Calculated properties

formula & system & functional & Q$_{Bader}$(La), mean [e] & Q$_{Bader}$(Zr), mean [e] & Q$_{Bader}$(O), mean [e] \\
\hline
P21/c ZrO$_2$ with 6.25% of the cations replaced by La, charge-balanced by O vacancies at 1.56% site concentration & clamped to the polar phase's (001) plane at -3% biaxial strain, in its own lowest orientation, one quasi-random Zr30La2O63 cell & r²SCAN+rVV10 & 2.12 & 2.67 & -1.34 \\